r2SCAN+rVV10 predicts that a wurtzite-type GaN(0001) capacitor with N-terminated TaN(111) electrodes at zero bias (8 cation planes thick, rock-salt TaN strained to fit the film, abrupt single-domain model, at the interface that the polarization points toward) (remark: not checked against measurements; an electrode reconstructed) has a distance between the film's outermost cation plane and the first electrode plane of 1.94 Å, an interface-plane rumpling on the electrode side of 0.00 Å, an areal Bader charge density of the nearer half of the electrode of -3.33 e/nm², an average net Bader charge of the outermost N in the film of -1.61 e and a height of the film's outermost N atom relative to its last cation plane of -0.62 Å.
HISS gives a defect pair of C in an interstitial position and a substitutional As impurity in diamond cubic silicon (M_tot = 1 μ_B at q = 0, M_tot = 0 μ_B at q = -1) (remark: it has rearranged away from the named sites; such barriers missed their lab check, and real ones can be far lower) a classical barrier for electron capture at charge state 0 (configuration-coordinate diagram) of 0.09 eV, a non-radiative electron-capture barrier by Marcus theory, starting from charge state 0 of 0.09 eV and a ΔEb for h⁺ capture (Marcus), initial charge state -1 of 1.91 eV.
PBEsol on HSE06 geometries gives a defect pair of an O vacancy defect and C on the O site in monoclinic zirconia in P2_1/c (charge -1, spin 1/2, on the O site with 4 Zr at a mean 2.21 Å and the O site with 3 Zr at a mean 2.09 Å, about C1 symmetry, nucleus: Zr with 5 O at 2.11 to 2.20 Å and 1 C at 2.12 Å, 4.15 Å from the atom with the most spin) (remark: hardly checked against measurements for such a metal; much of the isotropic part may be the PAW potential's error; the isotropic part is numerically unsure by about 3 MHz; the orbital term is left out, and may be large; the isotropic part lacks core polarization) a ⁹¹Zr isotropic hyperfine coupling constant of -18.5 MHz.
detailed balance with unit sticking on optB88-vdW//rev-vdW-DF2 gives Al(CH3CH(CH2)CH3)Br2 adsorbed on Al-terminated Al3Ta(110) (remark: the same calculation in rev-vdW-DF2 missed its lab check on binding energies) a base-10 logarithm of the desorption rate constant in s⁻¹ at 200 °C of -5.0, a base-10 logarithm of the desorption rate constant in s⁻¹ at 300 °C of -1.0 and a base-10 logarithm of the desorption rate constant in s⁻¹ at 400 °C of 1.8.
DD-RSH-CAM predicts that Ru on Ti's site in tetragonal BaTiO3 in P4mm (remark: the perfect host is probably unstable at 0 K; this charge state isn't settled) has a nearest-neighbour Ru–O distance, charge state 0 of 1.92 Å, a displacement of Ru from the lattice site in charge state 0 of 0.13 Å, a nearest-neighbour Ru–O distance, charge state -1 of 2.04 Å, a displacement of Ru from the lattice site in charge state -1 of 0.13 Å, a nearest-neighbour Ru–O distance, charge state -2 of 2.13 Å and a displacement of Ru from the lattice site in charge state -2 of 0.14 Å.
DFT (PBEsol) predicts that Ba3Zr2O7 in the Ruddlesden-Popper structure (stress-free, space group Cmcm, the ideal Ruddlesden-Popper cell's axes a ≤ b) (remark: functionals give different space groups) has an a of 4.182 Å, a lattice constant b of 4.182 Å, a cell length c of 21.642 Å and a volume per f.u. of 189.22 Å³.
rev-vdW-DF2//r2SCAN+rVV10 predicts that the reaction Cl* + H* → HCl(g) (recombinative desorption) at neighbouring atoms of two dimers in one row (Ge-Cl and Ge-H) on otherwise clean Ge(001)-2×1 with one As atom at the other end of the first atom's dimer (slab model with a 2.56 nm² lateral cell) (remark: not checked against measurements) has a ΔE to the non-interacting products (reaction energy) of 1.67 eV.
scalar-relativistic r2SCAN predicts that a pair of neutral Al and Pd atoms in vacuum (lowest unrestricted SCF solution located) has a ⟨S**2⟩ at r = 0.2 Å of 0.77, a ⟨S**2⟩ at r = 0.25 Å of 0.77, a ⟨S**2⟩ at r = 0.3 Å of 0.77, a ⟨S**2⟩ at r = 0.35 Å of 3.77, a ⟨S**2⟩ at r = 0.4 Å of 3.75 and a ⟨S**2⟩ at r = 0.45 Å of 3.75.
r2SCAN meta-GGA gives interstitial H in amorphous In-Ga-Zn oxide (In:Ga:Zn = 1:3:2) (charge 0, with H bonded to Zn at 1.62 Å, In at 2.17 Å, and 2.25 Å from the nearest O) (remark: a learned potential made the glass) a Bader charge of H of -0.34 e.
HSE06 hybrid DFT predicts that Cu on Hf's site in monoclinic HfO2 in P21/c (in its lowest form at each charge) (remark: not checked against measurements) has a transition level ε(2−/3−) measured from the VBM of 4.33 eV, a linear pressure coefficient of ε(-2/-3) − E_VBM of 36 meV/GPa and a pressure coefficient of EC − ε(-2/-3) of -35 meV/GPa.
r2SCAN+rVV10 gives the band of the O-H stretch of OH bonded to Hf (the 3rd highest in wavenumber of 3 such; one mode per cell) at the reacting site before the step Hf-O-H* + ZrCl4 → Hf-O-ZrCl3* + HCl (earlier: HfCl4 binds at O-H and loses Cl as HCl, then H2O replaces the grafted group's Cl with OH, releasing HCl (three times)) on α-cristobalite SiO2(101) slab bearing 4.9 single silanols (≡Si-OH) per square nanometer of surface (computational cell 1.6 nm² in area) an average length of the stretching bonds of 0.962 Å and a Cartesian interatomic force constant along the bond of 49.6 eV/Å².
ωB97X-D3(BJ) predicts that gaseous LuMe3 (name: trimethyllutetium) has a ZPE of 2.713 eV.
HISS gives interstitial H in amorphous Ga-Zn oxide (Ga:Zn = 1:5) (mean over sites) (remark: a learned potential made the glass; leaves out levels buried in the valence band, so may be too shallow) a filled Kohn-Sham level of H relative to the conduction band minimum, charge -1 of -2.86 eV.
transition-state theory on rev-vdW-DF2//r2SCAN+rVV10 predicts that MoCl5 adsorbed on a full inhibitor layer of benzenethiol (bound by PhSH → C6H5S* + ½ H2; 2.8 per nm²), less one molecule per cell, on pristine TiN(100) (1.78 nm² of surface per supercell) (remark: not checked against measurements; the inhibitors move aside, over an unknown barrier; with estimated vibrations) has an activation energy of non-dissociative desorption at 400 °C (Arrhenius) of 4.71 eV, a log10 of the rate coefficient for molecular desorption in s⁻¹ at 250 °C of -26.1, a log10 of the rate coefficient for molecular desorption in s⁻¹ at 400 °C of -16.0 and a log10 of the rate coefficient for molecular desorption in s⁻¹ at 550 °C of -9.6.
HSE06 ΔSCF on r2SCAN geometries predicts that an O atom (of a hydroxyl; neighbours Zn at 2.09 Å (which has 5 O), In at 2.18 Å (6 O), Zn at 2.28 Å (4 O); H at 0.972 Å; 0.97 Å from the defect) at interstitial H (charge -1; as a hydroxyl; nearest metals Zn at 2.6 Å, Zn at 2.7 Å, In at 2.7 Å, Ga at 3.1 Å and Ga at 3.3 Å) in a-InGaZnO4 (remark: a learned potential made the glass; metals trap two of the electrons, and in HSE06 such forms are almost never as stable as charge +1; includes a lasting rearrangement of the glass; without the cell's charged background, about 0.2 eV higher per unit of positive charge) has an O 1s core-level binding energy shift relative to the O average in the defect-free film of 1.54 eV.
RPBE on rescaled rev-vdW-DF2 geometries gives N diffusion into the Ru(0001) surface (1.7 N atoms/nm², from the lowest-energy site within 2.15 Å below the surface to the lowest-energy site at a depth of 2.15–4.3 Å) an overall energy barrier without zero-point correction of 2.34 eV.
HISS predicts that holes self-trapped as a peroxide in the +2 charge state in amorphous indium zinc oxide (In:Zn atomic ratio 1:5) (on atoms within a few Å of an O site at the top of the valence band, originally bonded to Zn at 1.88 Å, Zn at 2.01 Å, Zn at 2.06 Å, Zn at 2.09 Å, Fermi level at the conduction band minimum, against the perfect film) (remark: a learned potential made the glass; not checked against measurements, and a related check on crystals missed; one site in one model) has an E_f (q = +2) of 3.20 eV.
r2SCAN-D4//ωB97X-D3(BJ) predicts that the gas-phase protolysis Ir(MeCp)(cod) + HI → Ir(cod)I + MeCpH (MeCpH: 1-methylcyclopentadiene, cod: 1,5-cyclooctadiene) (remark: the same calculation in ωB97M-V missed its lab check on transition metals' reaction enthalpies) has a molar reaction enthalpy ΔrH at T = 298 K of 66.5 kJ mol⁻¹.
ωB97M-V//ωB97X-D3(BJ) predicts that the gas-phase dissociative electron attachment e⁻ + TeCl(NEtMe) → TeCl⁻ + NEtMe (remark: not checked against measurements) has a thermodynamic energy threshold E_thr at 0 K of -0.40 eV.
ωB97M-V//ωB97X-D3(BJ) gives the gas-phase dissociation GeMe(CF3)⁺ → Ge(CF3)⁺ (rearranged) + CH3 (remark: not checked against measurements) a fragmentation energy at 0 K of 1.15 eV.
r2SCAN meta-GGA predicts that AlN with dual cation substitution by Ca (25%) and Ti (25%) in the layered-hexagonal (h-BN-type) phase, layers held planar (no applied stress, one SQS realization with cell contents Al24Ca12Ti12N48) (remark: not checked against measurements) has a ΔE relative to wurtzite of 147.4 meV per formula unit.
ωB97M-V//ωB97X-D3(BJ) gives the gas-phase dissociation Ga(OH)3⁺ → Ga(OH)2⁺ + OH (remark: not checked against measurements) a fragmentation energy at 0 K of 1.16 eV.
r2SCAN-D4/SMD//B3LYP-D4 gives the aqueous VO(OH)2-OVO(OH)2 + OH⁻ reaction (V–O cleavage, V2O5 cluster model) (explicit solvation by 3 extra waters, 1 molar etchant, hydrolytic mechanism) (remark: this method missed its lab check; includes the metal's uptake of water; the metal may hold too few waters; forms with a further bridge, which can be much lower, were left out) a ΔG of the reactant complex vs. separated reactants (25 °C) of -72.9 kJ mol⁻¹, a ΔG‡ (V–O cleavage, 25 °C, vs. separated reactants) of -27.7 kJ mol⁻¹ and a Gibbs free energy of the product complex relative to the separated reactants at 25 °C of -49.6 kJ mol⁻¹.
HSE06-D3(BJ)//r2SCAN+rVV10 predicts that the ligand transfer Cl* + H(Me2amd) → Me2amd* + HCl (Me2amd = N,N'-dimethylacetamidinate), which hands Me2amd to a top Cu atom (originally bonded to 3 Cl) on CuCl(110) (1.60 nm² cell) (remark: r2SCAN+rVV10 missed its lab check on barriers; a higher saddle may lie on the way; the product has a lower form; the whole slab distorted, so it may not be the real surface) has an effective barrier including desorption, defined as the largest rise from any state to a later state of 2.09 eV.